Calculated properties

L12 YPd3; r2SCAN; resistivity at 300 K: 6.8 μΩ cm
Pb2(SO4)F2 (space group C2/c, no. 15); r2SCAN; vibrational free energy (50 K): 64 meV/atom; vibrational free energy (100 K): 60 meV/atom; vibrational free energy (200 K): 42 meV/atom; vibrational free energy (298 K): 17 meV/atom; vibrational free energy (600 K): -97 meV/atom; vibrational free energy (1000 K): -303 meV/atom
Zn2P2S6 (space group C2/m), electrons; r2SCAN with spin–orbit coupling; Seebeck coefficient at 600 K (doping 1e+18 per cm³): -497 μV/K; Seebeck coefficient at 600 K (doping 1e+19 per cm³): -307 μV/K; Seebeck coefficient at 600 K (doping 1e+20 per cm³): -176 μV/K; Seebeck coefficient at 600 K (doping 1e+21 per cm³): -125 μV/K
Sr6Ge5N2 (space group Pmmn, no. 59); r2SCAN; highest mode slope: 9.9 cm-1/GPa; highest mode Gruneisen parameter: 0.74; least Gruneisen parameter of modes from 50 cm-1: 0.5; bulk modulus: 49 GPa